First-principles data

crystal; space group; system; method; energy of formation [eV per atom]; experimental value
BeB31ON31; #160; -; r²SCAN; -1.34; -
Y8C3OSe4; #166; -; r²SCAN; -1.71; -
HfTa2N; #129; -; r²SCAN; -0.93; -
LuMo3; #129; -; r²SCAN; 0.07; -
Ba2Ru2Cu4P5; #123; -; r²SCAN; -0.69; -
Ta10NbPd; #123; -; PBEsol; -0.07; -
CsCa3SiAs; #129; -; r²SCAN; -0.80; -
Tb6Zr6N11; Cm; -; r²SCAN; -1.88; -
Y7Cu16TiO32; #1; -; r²SCAN+U; -1.90; -
KCu2PS4; #57; without spin polarization; r²SCAN; -0.59; -
LiBa2Sr2AgSc2HfO8Te2; #119; -; r²SCAN; -2.95; -
BaAl4; #74; -; r²SCAN; -0.06; BaAl4 (I4/mmm): formation enthalpy -28 kcal/mol, or -0.243 eV/atom (298 K)
Hf2N2Te; #71; -; HSE06; -1.55; -
CaYScO4; #62; -; r²SCAN; -3.66; -
YUO4; #70; -; r²SCAN; -3.79; -
Al2CS; Pmc21; -; r²SCAN; -0.70; -
ordered GeAs0.5P0.5; #186; -; HSE06; -0.02; -
Ba8AgBi8Cl39; #3; -; HSEsol; -1.68; -
Zn6ScTi2O4N5; Cmc21; -; HSE06; -1.33; -
Pa2Sc6C7; #12; -; r²SCAN; -0.61; -
K29Li3Si32; #148; without spin polarization; r²SCAN+rVV10; -0.15; -
K2Mo2O7; #64; -; r²SCAN; -2.24; -
Nd5Al3Ti3O18; #12; -; HSE06; -3.38; -
GeF2; #62; -; r²SCAN+D4; -2.19; GeF2 (P212121): formation enthalpy -157.3 kcal/mol, or -2.274 eV/atom (single crystal, 298 K, fluorine bomb calorimetry)
Ti7Ta5Pd16; #123; -; r²SCAN; -0.52; -
CsNO3; #62; -; r²SCAN+rVV10; -1.12; CsNO3 (P31): formation enthalpy -121.14 kcal/mol (298 K)
Ca4SiS2; #63; -; r²SCAN; -1.52; -
Zr5Cd4PbB8; #160; -; r²SCAN; -0.72; -
K2BaO2; #164; -; LDA; -1.87; -
VCo2Cu; Fm-3m; -; r²SCAN; -0.02; -
RbW5ReAsTe7; P1; -; r²SCAN; -0.17; -
ThSi; #63; -; r²SCAN+rVV10; -0.71; ThSi (Pnma): formation enthalpy -126 kJ/mol, or -0.653 eV/atom (298 K)